Computed values

Ba2 Ga3 Sr1 (space group No. 2) by SOGGA11 (remark: doubtful) -> ΔE_mix vs. R-3m BaGa and R-3m SrGa 2.529 meV/atom